With r2SCAN+rVV10, we obtain for In_6 on W(110)-(2×1)-O (0.5 ML, threefold hollow sites) (most stable isomer not lying flat on the surface) a shortest In-In distance within the cluster of 2.96 Å, a shortest distance to a surface O atom of 2.30 Å, a net Bader charge on the cluster of 1.59 e, a net Hirshfeld spin moment on the cluster of 0.0 μB and an adhesion energy against the free cluster frozen in this shape (positive if bound) of 9.08 eV.
With r2SCAN+rVV10, we obtain for In_4 on ML 1T-PtSe₂ (minimum-energy surface-parallel geometry) a shortest In-In distance within the cluster of 3.05 Å, a shortest distance to a surface Se atom of 2.78 Å, a net Bader charge on the cluster of 1.37 e, a net Hirshfeld spin moment on the cluster of 0.0 μB and an adhesion energy against the free cluster frozen in this shape (positive if bound) of 3.76 eV.
With r2SCAN+rVV10, we obtain for a 5-atom In cluster on bare Ge(100), with buckled dimers (p(2×2)) (lowest flat-lying form) (remark: the flat form isn't level) a shortest In-In distance within the cluster of 2.92 Å, a shortest distance to a surface Ge atom of 2.71 Å, a net Bader charge on the cluster of 1.47 e, a net Hirshfeld spin moment on the cluster of 0.4 μB and an adhesion energy against the free cluster frozen in this shape (positive if bound) of 9.40 eV.